DFT results

Calculations on bis(ethylcyclopentadienyl)ruthenium adsorbed on a full inhibitor layer of trimethoxy(propyl)silane (bound by Si(nPr)(OMe)3 + H* → SiC5H13O2* + CH4O; 2.8 per nm²), less one molecule per cell, on non-crystalline SiO₂ with 4.1 surface OH groups per square nanometer (cell footprint 1.45 nm²) with transition-state theory on ωB97M-V//r²SCAN+rVV10 (remark: not checked against measurements; one patch of a glass that a learned potential made; the slab has a lower form; with estimated vibrations) yield an Arrhenius desorption activation energy of the intact molecule at 250 °C of 0.82 eV, a log10 of the first-order rate constant for molecular desorption in s⁻¹ at 150 °C of 8.5, a log10 of the first-order rate constant for molecular desorption in s⁻¹ at 250 °C of 10.4 and a log10 of the first-order rate constant for molecular desorption in s⁻¹ at 350 °C of 11.6.
With transition-state theory on optB88-vdW//r²SCAN+rVV10, we obtain for TiCl4 adsorbed on a full inhibitor layer of (dimethylamino)trimethylsilane (bound by SiMe3(NMe2) → SiC5H14N* + ½ H2; 1.9 per nm²), less one molecule per cell, on clean Ru(0001) (cell footprint 1.57 nm²) (remark: not checked against measurements; with estimated vibrations) an Arrhenius desorption activation energy of the intact molecule at 250 °C of 3.10 eV, a log10 of the first-order rate constant for molecular desorption in s⁻¹ at 150 °C of -19.4, a log10 of the first-order rate constant for molecular desorption in s⁻¹ at 250 °C of -12.3 and a log10 of the first-order rate constant for molecular desorption in s⁻¹ at 350 °C of -7.5.
Calculations on MoOF4 adsorbed on β-phase Si₃N₄(0001) covered by 6.0 OH and 6.0 NH per nm² (cell footprint 1.50 nm²) with transition-state theory on optB88-vdW//r²SCAN+rVV10 (remark: not checked against measurements; includes a surface proton's move; the slab has a lower form) yield an Arrhenius desorption activation energy of the intact molecule at 250 °C of 1.06 eV, a log10 of the first-order rate constant for molecular desorption in s⁻¹ at 150 °C of 4.4, a log10 of the first-order rate constant for molecular desorption in s⁻¹ at 250 °C of 6.9, a log10 of the first-order rate constant for molecular desorption in s⁻¹ at 350 °C of 8.5 and a log10 of the first-order rate constant for molecular desorption in s⁻¹ at 450 °C of 9.7.
With transition-state theory on r²SCAN+rVV10, we obtain for (cyclopentadienyl)tris(dimethylamido)hafnium adsorbed on a full inhibitor layer of 1,3-dimethylimidazol-2-ylidene (bound by IMe → C5H7N2* + ½ H2; 3.4 per nm²), less one molecule per cell, on clean W(110) (cell footprint 1.48 nm²) (remark: not checked against measurements; with estimated vibrations) an Arrhenius desorption activation energy of the intact molecule at 250 °C of 0.90 eV, a log10 of the prefactor of molecular desorption in s⁻¹ at 250 °C of 19.1, a log10 of the first-order rate constant for molecular desorption in s⁻¹ at 150 °C of 8.3, a log10 of the first-order rate constant for molecular desorption in s⁻¹ at 250 °C of 10.4 and a log10 of the first-order rate constant for molecular desorption in s⁻¹ at 350 °C of 11.8.
With transition-state theory on rev-vdW-DF2//r²SCAN+rVV10, we obtain for MoCl5 adsorbed on a full inhibitor layer of bis(dimethylamino)dimethylsilane (bound by SiMe2(NMe2)2 → SiC4H12N* + C2H6N*; 1.1 per nm²), less one molecule per cell, on TiN(100) (clean surface) (cell footprint 1.78 nm²) (remark: not checked against measurements; with estimated vibrations) an Arrhenius desorption activation energy of the intact molecule at 400 °C of 5.82 eV, a log10 of the first-order rate constant for molecular desorption in s⁻¹ at 250 °C of -36.9, a log10 of the first-order rate constant for molecular desorption in s⁻¹ at 400 °C of -24.3 and a log10 of the first-order rate constant for molecular desorption in s⁻¹ at 550 °C of -16.4.
With transition-state theory on r²SCAN+rVV10, we obtain for benzotriazole adsorbed on non-crystalline Al₂O₃ with 7.2 surface OH groups per square nanometer (cell footprint 1.11 nm²) (remark: not checked against measurements; includes a surface proton's move; one patch of a glass that a learned potential made; the slab has a lower form) an Arrhenius desorption activation energy of the intact molecule at 250 °C of 1.45 eV, a log10 of the prefactor of molecular desorption in s⁻¹ at 250 °C of 18.4, a log10 of the first-order rate constant for molecular desorption in s⁻¹ at 150 °C of 1.2, a log10 of the first-order rate constant for molecular desorption in s⁻¹ at 250 °C of 4.5, a log10 of the first-order rate constant for molecular desorption in s⁻¹ at 350 °C of 6.7 and a log10 of the first-order rate constant for molecular desorption in s⁻¹ at 450 °C of 8.3.
Calculations on tetrakis(dimethylamido)hafnium adsorbed on a full inhibitor layer of 1,2,4-triazole (bound by triazole + OH* → C2H2N3* + H2O; 4.2 per nm²) on amorphous HfO2 with 6.7 OH per nm² (1.19 nm² cell) with transition-state theory on optB88-vdW//r²SCAN+rVV10 (remark: not checked against measurements; one patch of a glass that a learned potential made; with estimated vibrations) yield an Arrhenius desorption activation energy of the intact molecule at 250 °C of 1.46 eV, a log10 of the first-order rate constant for molecular desorption in s⁻¹ at 150 °C of 4.7, a log10 of the first-order rate constant for molecular desorption in s⁻¹ at 250 °C of 8.0 and a log10 of the first-order rate constant for molecular desorption in s⁻¹ at 350 °C of 10.3.